First-principles data

| compound | symmetry | functional | enthalpy of formation [eV/atom] |
|---|---|---|---|
| CaTe2O5 | P21/c | r2SCAN | -1.76 |
| SbAs3Se6 | No. 11 | r2SCAN+rVV10 | -0.15 |
| NaCaVO4 | No. 63 | r2SCAN | -2.84 |
| LuAuO2 | No. 166 | HSE06 | -2.28 |